Simulation summary

Calculations on cod adsorbed on Al/Cu-terminated θ-CuAl2(101) (cod: 1,5-cyclooctadiene) with rev-vdW-DF2 yield a ΔZPE_ads of 0.01 eV, a q_ads (Bader) of -0.05 e, a work function change upon adsorption at one adsorbate per 1.41 nm² of -0.56 eV and a top harmonic vibrational frequency of the adsorbed species of 3031 cm-1.